Computed values

r2SCAN predicts that RbIrTe2 [P63/mmc, No. 194] (cell parameters taken from CsIrTe2) (remark: without LO-TO splitting) has a highest zone-center phonon of 169 cm⁻¹.
MACE-MPA-0 (machine-learned potential) predicts that Ti2Pt2NiCuAl2 [P-4m2, No. 115] (uniaxial strain ε = -3% along [001]) (remark: without LO-TO splitting) has a highest zone-center phonon of 312 cm⁻¹.
r2SCAN+rVV10 gives monosilane (SiH4) [C2/c, No. 15] (under 8 GPa pressure) (remark: without LO-TO splitting) a highest zone-center phonon of 2329 cm⁻¹.
r2SCAN+D3(BJ) gives Bi2STeCl2 [P3m1, No. 156] (+2% axial strain along [0001] at fixed cross-section) (remark: without LO-TO splitting) a highest zone-center phonon of 248 cm⁻¹.